monoclinic HfO$_2$ [P2$_1$/c, No. 14], F atom occupying an O lattice site, on the O site with 3 Hf neighbours at a mean 2.08 Å, net spin 0 μB at charge +1 and 1 μB at charge 0 | HISS (remark: from an extrapolated curve; such barriers missed their lab check, and real ones can be far lower) | E$_b$,n (classical, CC diagram, q = +1 before capture): 0.12 eV | activation barrier for capture of an electron at charge +1, Marcus model: 0.14 eV
GaInO$_4$Zn [P2/m, No. 10], complex of a Li atom occupying a Zn lattice site and H in an interstitial position, with its cations ordered, net spin 1 μB at charge +1 and 0 μB at charge 0 | HSE06 (remark: such barriers missed their lab check, and real ones can be far lower) | E$_b$,n (classical, CC diagram, q = +1 before capture): 0.53 eV
4H-CSi, Ca atom occupying a Si lattice site, on the quasi-cubic site of Si, net spin 1 μB at charge +1 and 2 μB at charge 0 | r2SCAN (remark: the spin is unsure; may be a broken-symmetry spin state; such barriers missed their lab check, and real ones can be far lower) | E$_b$,p (classical, CC diagram, q = 0 before capture): 0.00 eV | Marcus barrier height for hole trapping at the defect with charge 0: 0.00 eV
beta-N$_4$Si$_3$, C atom occupying a N lattice site, on the N site with 3 Si neighbours at a mean 1.73 Å, net spin 0 μB at charge +1 and 1 μB at charge 0 | HSE06 (remark: one vibration describes it poorly; such barriers missed their lab check, and real ones can be far lower) | E$_b$,n (classical, CC diagram, q = +1 before capture): 0.53 eV | E$_b$,p (classical, CC diagram, q = 0 before capture): 0.01 eV
alpha-quartz O$_2$Si, H in an interstitial position, net spin 1 μB at charge 0 and 0 μB at charge -1 | r2SCAN (remark: one charge is never the lowest (negative U); such barriers missed their lab check, and real ones can be far lower) | E$_b$,n (classical, CC diagram, q = 0 before capture): 0.01 eV | activation barrier for capture of an electron at charge 0, Marcus model: 0.01 eV | Marcus barrier height for hole trapping at the defect with charge -1: 0.18 eV
Si, complex of C in an interstitial position and H in an interstitial position, net spin 1 μB at charge 0 and 0 μB at charge -1 | HSE06 (remark: such barriers missed their lab check, and real ones can be far lower) | E$_b$,n (classical, CC diagram, q = 0 before capture): 0.02 eV | activation barrier for capture of an electron at charge 0, Marcus model: 0.02 eV | Marcus barrier height for hole trapping at the defect with charge -1: 0.93 eV
wurtzite GaN [P63mc], Mn on Ga's site next to a vacancy of Ga, net spin 5 μB at charge 0 and 4 μB at charge -1 | HISS (remark: the spin is unsure; from an extrapolated curve; such barriers missed their lab check, and real ones can be far lower) | E$_b$,p (classical, CC diagram, q = -1 before capture): 0.54 eV
m-O$_2$Zr, S atom occupying an O lattice site, on the O site with 3 Zr neighbours at a mean 2.09 Å, net spin 0 μB at charge +4 and 1 μB at charge +3 | HSE06 (remark: it has rearranged away from the named sites; one charge is never the lowest (negative U); one vibration describes it poorly; the host also self-traps holes; such barriers missed their lab check, and real ones can be far lower) | E$_b$,p (classical, CC diagram, q = +3 before capture): 0.04 eV | Marcus barrier height for hole trapping at the defect with charge +3: 0.00 eV